Computed values

[DFT (r2SCAN)] ordered Rb₀.₅K₀.₅FeSe₂ [C2]: magnetic moment = 0.0 Bohr magnetons per atom
[DFT (r2SCAN)] BeAlON [Pca21]: magnetic moment = 0.0 Bohr magnetons per atom
[r²SCAN+D3] CsCl-type NaF: magnetic moment = 0.0 Bohr magnetons per atom
[r²SCAN+U+rVV10] lithium titanium chloride (LiTiCl₃) [R3c]: magnetic moment = 0.4 Bohr magnetons per atom
[r²SCAN+rVV10] Th3Pt2Cl2 [P-3m1]: magnetic moment = 0.0 Bohr magnetons per atom
[DFT-PBE] rubidium tin oxide (Rb₂Sn₂O₃) [C2/m]: magnetic moment = 0.0 Bohr magnetons per atom
[DFT (r2SCAN)] LaAgAs2 [P4/nmm]: magnetic moment = 0.0 Bohr magnetons per atom
[DFT-PBE] lanthanum rhodium boride (LaRhB) [P6₃/mmc]: magnetic moment = 0.0 Bohr magnetons per atom
[DFT (r2SCAN)] ZrTeO₄F₂ [P1]: magnetic moment = 0.0 Bohr magnetons per atom
[r²SCAN+rVV10] Rb2(OH)2·H2O [Pm]: magnetic moment = 0.0 Bohr magnetons per atom
[r²SCAN+rVV10] cadmium thallium antimonide (Cd₃Tl₂Sb₃) [C2/m]: magnetic moment = 0.0 Bohr magnetons per atom
[DFT-PBE] rhodium antimonide (Rh₉Sb₁₀) [C2/m]: magnetic moment = 0.0 Bohr magnetons per atom
[r²SCAN+U] manganese bromide (MnBr) [C2/m]: magnetic moment = 0.0 Bohr magnetons per atom
[DFT (r2SCAN)] cesium lithium iron oxide (Cs₂LiFeO₄) [I-4m2]: magnetic moment = 0.0 Bohr magnetons per atom
[HSE06+D3] BiCuSeBr₂ [Pnma]: magnetic moment = 0.0 Bohr magnetons per atom
[vdW-DF3-opt2] potassium gold tin oxide (K₃AuSn₂O₃) [P-3m1]: magnetic moment = 0.0 Bohr magnetons per atom
[DFT (r2SCAN)] calcium bismuth aluminum oxide (CaBi₂Al₂O₇) [R32]: magnetic moment = 0.0 Bohr magnetons per atom
[DFT (r2SCAN)] intermetallic Ba₅Pt₂Tl [I4/mcm]: magnetic moment = 0.0 Bohr magnetons per atom
[DFT (r2SCAN)] ordered Ba₀.₅Sr₀.₅TcO₃ [Fm-3m]: magnetic moment = 0.0 Bohr magnetons per atom
[DFT-PBE] Nb₂SiB [R-3m]: magnetic moment = 0.0 Bohr magnetons per atom
[hybrid DFT (HSE06)] cotunnite TaON: magnetic moment = 0.0 Bohr magnetons per atom
[r²SCAN+U] BaCoIO₆ [P312]: magnetic moment = 0.0 Bohr magnetons per atom
[DFT (r2SCAN)] SrSiB₂O₆ [P1]: magnetic moment = 0.0 Bohr magnetons per atom
[DFT (r2SCAN)] osmium silicide (Os₂Si₃) [P-3m1]: magnetic moment = 0.0 Bohr magnetons per atom